Relaxed structures from a DFT study of Ge at the Σ5 (310)[001] symmetric tilt grain boundary in fcc Ir

They can include metastable forms and reference structures, such as a clean host or a free molecule. Learned potentials proposed many of the starting structures, and made any amorphous part.

A periodic cell (GeIr175), relaxed in r2SCAN with the first 24 atoms held:
176
Lattice="7.69 6.0794 0 -7.69 6.0794 0 0 0 27.5599" pbc="T T T"
Ir -0.961 2.527 0.591
Ir 2.884 2.526 0.591
Ir -0.961 8.606 0.591
Ir 2.884 8.606 0.591
Ir -6.729 6.672 1.089
Ir -2.884 6.672 1.089
Ir 0.961 6.672 1.089
Ir 4.806 6.672 1.089
Ir -4.806 4.866 1.811
Ir -0.961 4.866 1.811
Ir 2.884 4.866 1.811
Ir -0.961 10.945 1.811
Ir -0.961 1.826 25.749
Ir -4.806 7.905 25.749
Ir -0.961 7.905 25.749
Ir 2.884 7.905 25.749
Ir -2.884 3.633 26.471
Ir 0.961 3.632 26.471
Ir -2.884 9.712 26.471
Ir 0.961 9.712 26.471
Ir -4.806 5.566 26.968
Ir -0.961 5.566 26.968
Ir 2.884 5.566 26.968
Ir 6.729 5.566 26.968
Ir -2.883 3.019 2.316
Ir 0.961 3.017 2.313
Ir -2.883 9.098 2.316
Ir 0.962 9.097 2.313
Ir -0.962 1.223 2.912
Ir -4.807 7.304 2.915
Ir -0.961 7.303 2.915
Ir 2.884 7.302 2.912
Ir -6.73 5.45 3.539
Ir -2.885 5.449 3.541
Ir 0.96 5.45 3.539
Ir 4.805 5.448 3.548
Ir -0.965 3.638 4.187
Ir 2.882 3.638 4.186
Ir -0.963 9.719 4.187
Ir 2.883 9.717 4.186
Ir 0.961 1.827 4.753
Ir -2.885 7.904 4.757
Ir 0.959 7.906 4.753
Ir 4.805 7.904 4.753
Ir -4.807 6.074 5.361
Ir -0.962 6.075 5.36
Ir 2.875 6.077 5.362
Ir 6.735 6.077 5.362
Ir -2.886 4.259 5.981
Ir 0.961 4.254 5.976
Ir 4.804 4.265 5.974
Ir 0.959 10.333 5.976
Ir -0.964 2.418 6.602
Ir 2.881 2.42 6.607
Ir -0.962 8.498 6.606
Ir 2.883 8.498 6.602
Ir -6.735 6.7 7.167
Ir -2.886 6.703 7.179
Ir 0.965 6.701 7.167
Ir 4.803 6.706 7.18
Ir -4.806 4.858 7.802
Ir -0.965 4.858 7.802
Ir 2.879 4.859 7.802
Ir -0.96 10.939 7.801
Ir -2.886 3.039 8.423
Ir 0.954 3.049 8.42
Ir -2.886 9.123 8.412
Ir 0.963 9.128 8.42
Ir -0.963 1.211 9.026
Ir -4.819 7.29 9.024
Ir -0.954 7.29 9.024
Ir 2.878 7.291 9.026
Ir -6.726 5.484 9.588
Ir -2.887 5.482 9.597
Ir 0.954 5.482 9.588
Ir 4.803 5.472 9.597
Ir -0.964 3.671 10.24
Ir 2.875 3.667 10.237
Ir -0.957 9.745 10.237
Ir 2.881 9.751 10.24
Ir 0.961 1.813 10.868
Ge -2.886 7.896 10.853
Ir 0.955 7.893 10.867
Ir 4.803 7.895 10.872
Ir -4.804 6.109 11.475
Ir -0.973 6.109 11.475
Ir 2.879 6.098 11.461
Ir 6.726 6.096 11.46
Ir 4.803 4.233 11.958
Ir -2.888 4.268 11.976
Ir 0.953 4.263 11.975
Ir 0.961 10.341 11.975
Ir -0.97 2.444 12.691
Ir 2.853 2.462 12.706
Ir -0.936 8.542 12.707
Ir 2.886 8.523 12.692
Ir -6.742 6.589 13.194
Ir -2.887 6.614 13.188
Ir 0.968 6.588 13.194
Ir 4.803 6.567 13.187
Ir -2.885 3.545 14.371
Ir 0.961 3.549 14.371
Ir -2.886 9.622 14.369
Ir 0.958 9.628 14.372
Ir -4.814 5.473 14.863
Ir -0.959 5.474 14.863
Ir 2.884 5.479 14.87
Ir 6.723 5.478 14.87
Ir 0.957 1.207 15.593
Ir -2.888 7.283 15.596
Ir 0.958 7.287 15.594
Ir 4.803 7.287 15.586
Ir -0.965 3.056 16.094
Ir 2.88 3.054 16.097
Ir -0.964 9.134 16.096
Ir 2.881 9.135 16.094
Ir 0.958 4.85 16.696
Ir -2.887 4.851 16.691
Ir 4.802 4.85 16.693
Ir 0.957 10.93 16.696
Ir -4.809 6.702 17.319
Ir -0.963 6.701 17.319
Ir 2.883 6.704 17.32
Ir 6.725 6.704 17.32
Ir -2.885 2.436 17.966
Ir 0.96 2.435 17.968
Ir -2.884 8.516 17.968
Ir 0.96 8.514 17.968
Ir -4.808 4.248 18.535
Ir -0.964 4.248 18.536
Ir 2.88 4.249 18.535
Ir -0.963 10.328 18.535
Ir -6.732 6.079 19.139
Ir -2.886 6.079 19.138
Ir 0.959 6.079 19.138
Ir 4.803 6.079 19.138
Ir -0.962 1.815 19.758
Ir -4.807 7.894 19.757
Ir -0.962 7.894 19.757
Ir 2.883 7.895 19.758
Ir -2.886 3.657 20.385
Ir 0.959 3.658 20.384
Ir -2.885 9.736 20.383
Ir 0.96 9.737 20.385
Ir -4.807 5.453 20.955
Ir -0.962 5.453 20.955
Ir 2.883 5.452 20.956
Ir 6.727 5.453 20.956
Ir 0.959 1.216 21.583
Ir -2.885 7.295 21.582
Ir 0.96 7.295 21.582
Ir 4.804 7.295 21.582
Ir -0.961 3.031 22.201
Ir 2.884 3.031 22.2
Ir -0.961 9.11 22.201
Ir 2.884 9.111 22.201
Ir -2.884 4.862 22.804
Ir 0.961 4.862 22.805
Ir 4.806 4.862 22.804
Ir 0.961 10.941 22.805
Ir -4.808 6.675 23.372
Ir -0.963 6.675 23.372
Ir 2.882 6.675 23.372
Ir 6.726 6.675 23.372
Ir -2.884 2.408 24.02
Ir 0.96 2.408 24.02
Ir -2.884 8.487 24.02
Ir 0.961 8.487 24.02
Ir -4.805 4.261 24.646
Ir -0.961 4.261 24.646
Ir 2.885 4.261 24.645
Ir -0.961 10.34 24.645
Ir -6.728 6.056 25.245
Ir -2.883 6.056 25.244
Ir 0.962 6.056 25.244
Ir 4.807 6.055 25.245

A periodic cell (GeIr175), relaxed in r2SCAN with the first 24 atoms held:
176
Lattice="7.69 6.0794 0 -7.69 6.0794 0 0 0 27.5599" pbc="T T T"
Ir -0.961 2.527 0.591
Ir 2.884 2.526 0.591
Ir -0.961 8.606 0.591
Ir 2.884 8.606 0.591
Ir -6.729 6.672 1.089
Ir -2.884 6.672 1.089
Ir 0.961 6.672 1.089
Ir 4.806 6.672 1.089
Ir -4.806 4.866 1.811
Ir -0.961 4.866 1.811
Ir 2.884 4.866 1.811
Ir -0.961 10.945 1.811
Ir -0.961 1.826 25.749
Ir -4.806 7.905 25.749
Ir -0.961 7.905 25.749
Ir 2.884 7.905 25.749
Ir -2.884 3.633 26.471
Ir 0.961 3.632 26.471
Ir -2.884 9.712 26.471
Ir 0.961 9.712 26.471
Ir -4.806 5.566 26.968
Ir -0.961 5.566 26.968
Ir 2.884 5.566 26.968
Ir 6.729 5.566 26.968
Ir -2.882 3.016 2.316
Ir 0.961 3.016 2.315
Ir -2.883 9.097 2.314
Ir 0.962 9.097 2.314
Ir -0.961 1.217 2.923
Ir -4.805 7.302 2.912
Ir -0.961 7.301 2.913
Ir 2.883 7.302 2.912
Ir -6.73 5.45 3.539
Ir -2.885 5.449 3.54
Ir 0.959 5.449 3.54
Ir 4.804 5.449 3.538
Ir -0.963 3.636 4.185
Ir 2.882 3.637 4.184
Ir -0.963 9.715 4.188
Ir 2.881 9.716 4.184
Ir 0.97 1.829 4.761
Ir -2.884 7.903 4.758
Ir 0.959 7.903 4.756
Ir 4.795 7.907 4.762
Ir -4.808 6.068 5.358
Ir -0.962 6.072 5.36
Ir 2.884 6.069 5.358
Ir 6.727 6.076 5.352
Ir -2.884 4.254 5.974
Ir 0.959 4.255 5.975
Ir 4.805 4.256 5.978
Ir 0.958 10.335 5.979
Ir -0.964 2.417 6.606
Ir 2.884 2.415 6.601
Ir -0.963 8.498 6.613
Ir 2.882 8.494 6.6
Ir -6.73 6.695 7.171
Ir -2.884 6.696 7.175
Ir 0.956 6.696 7.175
Ir 4.804 6.695 7.172
Ir -4.809 4.86 7.801
Ir -0.962 4.853 7.803
Ir 2.882 4.86 7.801
Ir -0.963 10.935 7.795
Ir -2.89 3.036 8.42
Ir 0.961 3.034 8.42
Ir -2.896 9.113 8.419
Ir 0.968 9.113 8.418
Ir -0.965 1.198 9.021
Ir -4.805 7.287 9.022
Ir -0.964 7.295 9.032
Ir 2.877 7.286 9.022
Ir -6.741 5.475 9.584
Ir -2.889 5.473 9.591
Ir 0.962 5.472 9.59
Ir 4.815 5.474 9.584
Ir -0.964 3.659 10.238
Ir 2.893 3.661 10.232
Ir 2.87 9.741 10.232
Ge -0.967 9.709 10.368
Ir 0.964 1.806 10.865
Ir -2.889 7.881 10.872
Ir 0.959 7.88 10.871
Ir 4.797 7.886 10.866
Ir -4.82 6.084 11.468
Ir -0.965 6.096 11.467
Ir 2.888 6.084 11.467
Ir 6.725 6.133 11.458
Ir -2.894 4.242 11.963
Ir 0.962 4.241 11.963
Ir 4.786 4.245 11.962
Ir 0.969 10.322 11.96
Ir -0.965 2.435 12.699
Ir 2.883 2.432 12.696
Ir -0.965 8.463 12.747
Ir 2.878 8.51 12.695
Ir -6.735 6.579 13.189
Ir -2.899 6.564 13.195
Ir 0.97 6.565 13.195
Ir 4.806 6.58 13.19
Ir -2.882 3.552 14.37
Ir 0.957 3.553 14.371
Ir -2.881 9.63 14.37
Ir 0.956 9.63 14.37
Ir -4.813 5.481 14.873
Ir -0.964 5.478 14.874
Ir 2.885 5.48 14.874
Ir 6.726 5.479 14.872
Ir 0.956 1.211 15.589
Ir -2.888 7.29 15.59
Ir 0.959 7.29 15.589
Ir 4.805 7.291 15.589
Ir -0.964 3.06 16.097
Ir 2.88 3.06 16.091
Ir -0.964 9.138 16.094
Ir 2.881 9.14 16.091
Ir -2.888 4.854 16.695
Ir 0.959 4.855 16.696
Ir 4.804 4.854 16.694
Ir 0.957 10.934 16.695
Ir -4.809 6.707 17.32
Ir -0.963 6.706 17.319
Ir 2.882 6.707 17.32
Ir 6.727 6.707 17.32
Ir -2.885 2.439 17.967
Ir 0.961 2.44 17.967
Ir -2.885 8.519 17.967
Ir 0.961 8.519 17.967
Ir -4.809 4.252 18.535
Ir -0.964 4.252 18.536
Ir 2.882 4.251 18.535
Ir -0.963 10.331 18.536
Ir -6.731 6.083 19.139
Ir -2.887 6.083 19.139
Ir 0.959 6.083 19.138
Ir 4.803 6.083 19.139
Ir -0.962 1.819 19.757
Ir -4.807 7.898 19.757
Ir -0.962 7.898 19.757
Ir 2.883 7.898 19.757
Ir -2.885 3.66 20.384
Ir 0.959 3.66 20.384
Ir -2.885 9.74 20.384
Ir 0.959 9.74 20.384
Ir -4.807 5.456 20.956
Ir -0.962 5.456 20.955
Ir 2.883 5.455 20.955
Ir 6.728 5.455 20.956
Ir 0.959 1.218 21.582
Ir -2.885 7.298 21.582
Ir 0.959 7.298 21.582
Ir 4.805 7.297 21.582
Ir -0.961 3.033 22.201
Ir 2.884 3.033 22.201
Ir -0.961 9.112 22.201
Ir 2.884 9.113 22.201
Ir -2.884 4.864 22.804
Ir 0.961 4.864 22.805
Ir 4.806 4.864 22.805
Ir 0.961 10.943 22.804
Ir -4.808 6.677 23.373
Ir -0.963 6.676 23.373
Ir 2.882 6.677 23.372
Ir 6.727 6.676 23.372
Ir -2.884 2.409 24.02
Ir 0.961 2.409 24.02
Ir -2.884 8.488 24.02
Ir 0.961 8.488 24.02
Ir -4.806 4.262 24.646
Ir -0.961 4.261 24.645
Ir 2.885 4.262 24.646
Ir -0.961 10.341 24.646
Ir -6.728 6.056 25.245
Ir -2.883 6.056 25.245
Ir 0.962 6.056 25.244
Ir 4.807 6.057 25.245

A slab (GeIr176), relaxed in r2SCAN with the first 24 atoms held:
177
Lattice="7.69 6.0794 0 -7.69 6.0794 0 0 0 39.18" pbc="T T F"
Ir -0.961 1.838 17.777
Ir -4.806 7.916 17.777
Ir -0.96 7.917 17.777
Ir 2.884 7.917 17.777
Ir -2.883 3.642 18.5
Ir 0.962 3.641 18.5
Ir -2.883 9.721 18.5
Ir 0.962 9.721 18.5
Ir -4.806 5.579 18.999
Ir -0.961 5.579 18.999
Ir 2.884 5.579 18.999
Ir 6.73 5.579 18.999
Ir -0.961 2.539 20.18
Ir 2.884 2.539 20.18
Ir -0.96 8.618 20.18
Ir 2.884 8.618 20.18
Ir -6.728 6.681 20.678
Ir -2.883 6.681 20.678
Ir 0.962 6.681 20.678
Ir 4.807 6.681 20.678
Ir -4.806 4.878 21.401
Ir -0.961 4.878 21.401
Ir 2.884 4.877 21.401
Ir -0.96 10.957 21.401
Ir -2.887 3.671 6.491
Ir 0.958 3.671 6.491
Ir -2.887 9.751 6.491
Ir 0.958 9.751 6.491
Ir -4.809 5.444 7.031
Ir -0.964 5.444 7.031
Ir 2.881 5.444 7.031
Ir 6.726 5.444 7.031
Ir 0.959 1.213 7.56
Ir -2.886 7.292 7.56
Ir 0.959 7.292 7.56
Ir 4.804 7.292 7.56
Ir -0.964 3.026 8.09
Ir 2.881 3.026 8.09
Ir -0.964 9.105 8.09
Ir 2.881 9.105 8.09
Ir -2.885 4.899 8.761
Ir 0.96 4.899 8.761
Ir 4.805 4.899 8.761
Ir 0.96 10.978 8.761
Ir -4.807 6.736 9.356
Ir -0.962 6.736 9.356
Ir 2.883 6.736 9.356
Ir 6.728 6.736 9.356
Ir -2.884 2.439 9.962
Ir 0.961 2.439 9.962
Ir -2.884 8.518 9.962
Ir 0.961 8.518 9.962
Ir -4.807 4.261 10.564
Ir -0.962 4.262 10.564
Ir 2.883 4.261 10.564
Ir -0.962 10.341 10.564
Ir -6.73 6.092 11.168
Ir -2.885 6.092 11.168
Ir 0.96 6.092 11.168
Ir 4.805 6.092 11.168
Ir -0.963 1.833 11.797
Ir -4.808 7.912 11.797
Ir -0.963 7.912 11.797
Ir 2.882 7.912 11.797
Ir -2.885 3.655 12.394
Ir 0.96 3.655 12.394
Ir -2.885 9.734 12.394
Ir 0.96 9.734 12.394
Ir -4.806 5.466 12.984
Ir -0.961 5.466 12.984
Ir 2.884 5.466 12.984
Ir 6.729 5.466 12.984
Ir 0.96 1.229 13.616
Ir -2.884 7.309 13.616
Ir 0.961 7.309 13.617
Ir 4.806 7.309 13.616
Ir -0.962 3.044 14.231
Ir 2.883 3.044 14.231
Ir -0.962 9.123 14.231
Ir 2.883 9.123 14.231
Ir -2.885 4.872 14.827
Ir 0.96 4.872 14.827
Ir 4.805 4.872 14.827
Ir 0.96 10.951 14.827
Ir -4.806 6.685 15.398
Ir -0.961 6.685 15.398
Ir 2.884 6.685 15.398
Ir 6.729 6.685 15.398
Ir -2.884 2.422 16.052
Ir 0.961 2.422 16.051
Ir -2.884 8.501 16.052
Ir 0.961 8.502 16.051
Ir -4.805 4.273 16.672
Ir -0.96 4.273 16.672
Ir 2.884 4.273 16.672
Ir -0.961 10.352 16.672
Ir -6.728 6.066 17.275
Ir -2.884 6.066 17.275
Ir 0.961 6.066 17.275
Ir 4.806 6.066 17.275
Ir -2.884 3.026 21.904
Ir 0.961 3.026 21.904
Ir -2.883 9.105 21.903
Ir 0.962 9.105 21.904
Ir -0.961 1.233 22.506
Ir -4.806 7.312 22.506
Ir -0.96 7.311 22.507
Ir 2.884 7.311 22.507
Ir -6.729 5.461 23.127
Ir -2.886 5.46 23.126
Ir 0.961 5.46 23.125
Ir 4.808 5.461 23.125
Ir -0.961 3.644 23.781
Ir 2.884 3.644 23.781
Ir -0.961 9.723 23.78
Ir 2.883 9.723 23.78
Ir 0.96 1.831 24.353
Ir -2.886 7.91 24.351
Ir 0.961 7.908 24.354
Ir 4.807 7.91 24.351
Ir -4.807 6.081 24.948
Ir -0.963 6.081 24.945
Ir 2.884 6.081 24.944
Ir 6.728 6.081 24.948
Ir -2.886 4.266 25.562
Ir 0.961 4.266 25.566
Ir 4.807 4.266 25.562
Ir 0.96 10.348 25.561
Ir -0.96 2.422 26.196
Ir 2.882 2.423 26.197
Ir -0.965 8.504 26.192
Ir 2.887 8.504 26.192
Ir -6.73 6.691 26.786
Ir -2.885 6.69 26.786
Ir 0.961 6.695 26.781
Ir 4.806 6.691 26.786
Ir -4.806 4.87 27.383
Ir -0.96 4.866 27.379
Ir 2.881 4.866 27.379
Ir -0.965 10.95 27.383
Ir -2.877 3.049 28.013
Ir 0.96 3.046 28.019
Ir -2.893 9.128 28.013
Ir 0.96 9.133 28.006
Ir -0.964 1.218 28.625
Ir -4.805 7.297 28.623
Ir -0.958 7.297 28.603
Ir 2.879 7.297 28.602
Ir -6.729 5.478 29.222
Ir -2.879 5.474 29.217
Ir 0.96 5.479 29.201
Ir 4.801 5.475 29.216
Ir -0.957 3.685 29.837
Ir 2.877 3.686 29.838
Ir -0.961 9.773 29.817
Ir 2.881 9.773 29.818
Ir 0.96 1.856 30.422
Ir -2.865 7.932 30.41
Ir 0.961 7.927 30.403
Ir 4.784 7.93 30.411
Ir -4.807 6.06 31.095
Ir -0.961 6.068 31.078
Ir 2.877 6.068 31.078
Ir 6.725 6.06 31.097
Ir -2.896 4.252 31.614
Ir 4.815 4.252 31.614
Ir 0.958 10.301 31.609
Ir 0.96 4.285 31.662
Ir -0.963 8.482 32.143
Ir 2.88 8.483 32.144
Ir -0.98 2.4 32.188
Ir 2.898 2.4 32.188
Ir -6.729 6.661 32.703
Ir -2.867 6.699 32.689
Ir 0.958 6.742 32.693
Ir 4.783 6.699 32.69
Ge 0.958 2.868 33.749

A slab (GeIr175), relaxed in r2SCAN with the first 24 atoms held:
176
Lattice="7.69 6.0794 0 -7.69 6.0794 0 0 0 39.18" pbc="T T F"
Ir -0.961 1.838 17.777
Ir -4.806 7.916 17.777
Ir -0.96 7.917 17.777
Ir 2.884 7.917 17.777
Ir -2.883 3.642 18.5
Ir 0.962 3.641 18.5
Ir -2.883 9.721 18.5
Ir 0.962 9.721 18.5
Ir -4.806 5.579 18.999
Ir -0.961 5.579 18.999
Ir 2.884 5.579 18.999
Ir 6.73 5.579 18.999
Ir -0.961 2.539 20.18
Ir 2.884 2.539 20.18
Ir -0.96 8.618 20.18
Ir 2.884 8.618 20.18
Ir -6.728 6.681 20.678
Ir -2.883 6.681 20.678
Ir 0.962 6.681 20.678
Ir 4.807 6.681 20.678
Ir -4.806 4.878 21.401
Ir -0.961 4.878 21.401
Ir 2.884 4.877 21.401
Ir -0.96 10.957 21.401
Ir -2.888 3.672 6.489
Ir 0.957 3.672 6.489
Ir -2.888 9.752 6.489
Ir 0.957 9.751 6.489
Ir -4.81 5.445 7.029
Ir -0.965 5.445 7.029
Ir 2.88 5.445 7.029
Ir 6.725 5.445 7.029
Ir 0.959 1.213 7.558
Ir -2.886 7.293 7.558
Ir 0.959 7.293 7.558
Ir 4.804 7.293 7.558
Ir -0.965 3.026 8.088
Ir 2.88 3.026 8.088
Ir -0.965 9.106 8.088
Ir 2.88 9.106 8.088
Ir -2.885 4.899 8.759
Ir 0.96 4.899 8.759
Ir 4.805 4.899 8.759
Ir 0.96 10.979 8.759
Ir -4.807 6.736 9.354
Ir -0.962 6.736 9.354
Ir 2.883 6.736 9.354
Ir 6.728 6.736 9.354
Ir -2.885 2.439 9.96
Ir 0.96 2.439 9.96
Ir -2.885 8.519 9.96
Ir 0.96 8.519 9.96
Ir -4.807 4.262 10.562
Ir -0.962 4.262 10.562
Ir 2.883 4.262 10.562
Ir -0.962 10.341 10.563
Ir -6.73 6.092 11.166
Ir -2.885 6.092 11.166
Ir 0.96 6.092 11.166
Ir 4.805 6.092 11.166
Ir -0.963 1.833 11.795
Ir -4.808 7.913 11.795
Ir -0.963 7.913 11.795
Ir 2.882 7.912 11.795
Ir -2.885 3.655 12.393
Ir 0.96 3.655 12.393
Ir -2.885 9.735 12.393
Ir 0.96 9.735 12.393
Ir -4.806 5.466 12.983
Ir -0.961 5.466 12.983
Ir 2.884 5.466 12.983
Ir 6.728 5.466 12.983
Ir 0.96 1.23 13.615
Ir -2.885 7.309 13.615
Ir 0.961 7.309 13.615
Ir 4.805 7.309 13.615
Ir -0.962 3.044 14.23
Ir 2.883 3.044 14.23
Ir -0.962 9.123 14.23
Ir 2.883 9.123 14.23
Ir -2.885 4.872 14.826
Ir 0.96 4.872 14.826
Ir 4.805 4.872 14.827
Ir 0.96 10.951 14.826
Ir -4.806 6.686 15.397
Ir -0.961 6.686 15.397
Ir 2.884 6.685 15.398
Ir 6.729 6.685 15.397
Ir -2.884 2.422 16.051
Ir 0.961 2.422 16.051
Ir -2.884 8.502 16.051
Ir 0.961 8.502 16.051
Ir -4.806 4.273 16.672
Ir -0.96 4.273 16.672
Ir 2.884 4.273 16.673
Ir -0.96 10.353 16.672
Ir -6.728 6.066 17.274
Ir -2.884 6.066 17.274
Ir 0.961 6.066 17.274
Ir 4.807 6.066 17.275
Ir -2.883 3.026 21.903
Ir 0.961 3.027 21.904
Ir -2.884 9.106 21.906
Ir 0.962 9.106 21.905
Ir -0.964 1.232 22.507
Ir -4.805 7.313 22.506
Ir -0.961 7.313 22.505
Ir 2.887 7.311 22.506
Ir -6.73 5.463 23.126
Ir -2.884 5.463 23.127
Ir 0.962 5.463 23.127
Ir 4.806 5.456 23.137
Ir -0.96 3.646 23.781
Ir 2.881 3.646 23.779
Ir -0.959 9.725 23.779
Ir 2.883 9.726 23.781
Ir -2.885 7.914 24.35
Ir 0.959 1.832 24.351
Ir 0.962 7.912 24.352
Ir 4.805 7.912 24.354
Ir -4.807 6.085 24.948
Ir -0.961 6.085 24.948
Ir 2.884 6.083 24.948
Ir 6.727 6.084 24.948
Ir -2.885 4.269 25.562
Ir 0.96 4.268 25.562
Ir 4.805 4.267 25.575
Ir 0.961 10.347 25.562
Ir -0.961 2.426 26.197
Ir 2.882 2.426 26.197
Ir -0.96 8.506 26.196
Ir 2.882 8.506 26.196
Ir -6.728 6.697 26.781
Ir -2.885 6.698 26.781
Ir 0.958 6.697 26.783
Ir 4.804 6.695 26.788
Ir -4.809 4.873 27.383
Ir -0.963 4.873 27.383
Ir 2.873 4.873 27.396
Ir -0.953 10.954 27.393
Ir 0.963 3.048 28.018
Ir -2.885 3.054 28.011
Ir -2.885 9.148 27.979
Ir 0.956 9.129 28.018
Ir -0.959 1.222 28.617
Ir -4.8 7.303 28.616
Ir -0.972 7.303 28.616
Ir 2.879 7.303 28.616
Ir -6.733 5.477 29.206
Ir -2.885 5.486 29.226
Ir 0.965 5.477 29.205
Ir 4.804 5.484 29.222
Ir -0.964 3.7 29.825
Ir 2.894 3.68 29.835
Ir -0.974 9.761 29.835
Ir 2.885 9.779 29.825
Ir 0.969 1.855 30.419
Ir -2.886 7.938 30.425
Ir 0.949 7.934 30.418
Ir 4.805 7.941 30.418
Ir -4.811 6.065 31.077
Ir -0.963 6.066 31.079
Ir 2.888 6.061 31.08
Ir 6.718 6.06 31.081
Ir -2.887 4.241 31.604
Ir 4.804 4.25 31.629
Ir 0.951 4.255 31.621
Ir 0.965 10.332 31.621
Ir -0.953 2.398 32.145
Ir 2.869 8.477 32.145
Ir 2.864 2.406 32.17
Ir -0.947 8.486 32.171
Ir -6.746 6.7 32.68
Ge -2.889 6.694 32.723
Ir 0.971 6.699 32.68
Ir 4.803 6.711 32.69

A slab (GeIr176), relaxed in r2SCAN with the first 24 atoms held:
177
Lattice="7.69 6.0794 0 -7.69 6.0794 0 0 0 39.18" pbc="T T F"
Ir -0.961 1.838 17.777
Ir -4.806 7.916 17.777
Ir -0.96 7.917 17.777
Ir 2.884 7.917 17.777
Ir -2.883 3.642 18.5
Ir 0.962 3.641 18.5
Ir -2.883 9.721 18.5
Ir 0.962 9.721 18.5
Ir -4.806 5.579 18.999
Ir -0.961 5.579 18.999
Ir 2.884 5.579 18.999
Ir 6.73 5.579 18.999
Ir -0.961 2.539 20.18
Ir 2.884 2.539 20.18
Ir -0.96 8.618 20.18
Ir 2.884 8.618 20.18
Ir -6.728 6.681 20.678
Ir -2.883 6.681 20.678
Ir 0.962 6.681 20.678
Ir 4.807 6.681 20.678
Ir -4.806 4.878 21.401
Ir -0.961 4.878 21.401
Ir 2.884 4.877 21.401
Ir -0.96 10.957 21.401
Ir -2.888 3.672 6.49
Ir 0.957 3.672 6.49
Ir -2.888 9.751 6.49
Ir 0.957 9.751 6.49
Ir -4.81 5.445 7.029
Ir -0.965 5.445 7.029
Ir 2.88 5.445 7.029
Ir 6.725 5.445 7.029
Ir 0.959 1.213 7.559
Ir -2.886 7.293 7.559
Ir 0.959 7.293 7.559
Ir 4.804 7.293 7.559
Ir -0.965 3.026 8.088
Ir 2.88 3.026 8.088
Ir -0.965 9.105 8.088
Ir 2.88 9.105 8.088
Ir -2.885 4.899 8.759
Ir 0.96 4.899 8.759
Ir 4.805 4.899 8.759
Ir 0.96 10.979 8.759
Ir -4.807 6.736 9.355
Ir -0.962 6.736 9.355
Ir 2.883 6.736 9.355
Ir 6.728 6.736 9.355
Ir -2.885 2.439 9.96
Ir 0.96 2.439 9.96
Ir -2.885 8.519 9.96
Ir 0.96 8.519 9.96
Ir -4.807 4.262 10.563
Ir -0.962 4.262 10.563
Ir 2.883 4.262 10.563
Ir -0.962 10.341 10.563
Ir -6.73 6.092 11.166
Ir -2.885 6.092 11.166
Ir 0.96 6.092 11.166
Ir 4.805 6.092 11.166
Ir -0.963 1.833 11.796
Ir -4.808 7.912 11.796
Ir -0.963 7.912 11.796
Ir 2.882 7.912 11.796
Ir -2.885 3.655 12.393
Ir 0.96 3.655 12.393
Ir -2.885 9.734 12.393
Ir 0.96 9.734 12.393
Ir -4.806 5.466 12.983
Ir -0.961 5.466 12.983
Ir 2.884 5.466 12.983
Ir 6.729 5.466 12.983
Ir 0.96 1.23 13.616
Ir -2.884 7.309 13.616
Ir 0.961 7.309 13.616
Ir 4.805 7.309 13.616
Ir -0.962 3.044 14.23
Ir 2.883 3.044 14.23
Ir -0.962 9.123 14.23
Ir 2.883 9.123 14.23
Ir -2.885 4.872 14.826
Ir 0.96 4.872 14.827
Ir 4.805 4.872 14.827
Ir 0.96 10.951 14.826
Ir -4.806 6.685 15.398
Ir -0.961 6.686 15.398
Ir 2.884 6.685 15.398
Ir 6.729 6.685 15.398
Ir -2.884 2.422 16.051
Ir 0.961 2.422 16.051
Ir -2.884 8.501 16.051
Ir 0.961 8.502 16.051
Ir -4.805 4.273 16.672
Ir -0.96 4.273 16.672
Ir 2.884 4.273 16.673
Ir -0.961 10.352 16.672
Ir -6.728 6.066 17.274
Ir -2.884 6.066 17.275
Ir 0.961 6.066 17.275
Ir 4.807 6.066 17.275
Ir -2.883 3.026 21.903
Ir 0.961 3.027 21.904
Ir -2.883 9.106 21.904
Ir 0.961 9.105 21.903
Ir -0.961 1.233 22.507
Ir -4.806 7.313 22.506
Ir -0.96 7.312 22.507
Ir 2.884 7.312 22.506
Ir -6.729 5.463 23.127
Ir -2.884 5.463 23.127
Ir 0.961 5.46 23.131
Ir 4.806 5.46 23.13
Ir -0.962 3.646 23.779
Ir 2.884 3.645 23.78
Ir -0.96 9.725 23.779
Ir 2.884 9.725 23.781
Ir 0.959 1.832 24.352
Ir -2.884 7.912 24.353
Ir 0.961 7.912 24.351
Ir 4.804 7.912 24.351
Ir -4.806 6.084 24.949
Ir -0.962 6.084 24.948
Ir 2.883 6.085 24.949
Ir 6.728 6.084 24.947
Ir -2.885 4.269 25.563
Ir 0.961 4.267 25.566
Ir 4.805 4.267 25.565
Ir 0.96 10.348 25.563
Ir -0.962 2.427 26.194
Ir 2.884 2.422 26.197
Ir -0.96 8.507 26.194
Ir 2.884 8.507 26.195
Ir -6.73 6.695 26.786
Ir -2.885 6.695 26.785
Ir 0.959 6.696 26.783
Ir 4.807 6.696 26.784
Ir -4.808 4.875 27.385
Ir -0.963 4.873 27.382
Ir 2.883 4.871 27.381
Ir -0.962 10.952 27.382
Ir -2.885 3.054 28.013
Ir 0.961 3.052 28.006
Ir -2.885 9.131 28.006
Ir 0.96 9.133 28.014
Ir -0.962 1.219 28.613
Ir -4.808 7.303 28.627
Ir -0.962 7.298 28.613
Ir 2.882 7.303 28.617
Ir -6.728 5.485 29.225
Ir -2.885 5.485 29.224
Ir 0.97 5.473 29.206
Ir 4.797 5.474 29.206
Ir -0.961 3.694 29.827
Ir 2.883 3.683 29.828
Ir -0.963 9.774 29.827
Ir 2.883 9.781 29.826
Ir 0.955 1.859 30.428
Ir -2.88 7.94 30.429
Ir 0.961 7.938 30.416
Ir 4.805 7.938 30.416
Ir -4.808 6.074 31.101
Ir -0.955 6.066 31.067
Ir 2.881 6.061 31.09
Ir 6.717 6.067 31.066
Ir -2.883 4.245 31.614
Ir 0.958 4.254 31.617
Ir 4.806 4.254 31.617
Ir 0.955 10.325 31.616
Ir -0.974 2.407 32.15
Ir -0.953 8.487 32.15
Ir 2.88 8.48 32.145
Ir 2.882 2.425 32.186
Ir -6.796 6.706 32.735
Ir -2.821 6.706 32.735
Ir 0.952 6.706 32.686
Ir 4.809 6.707 32.686
Ge -4.809 6.69 34.04
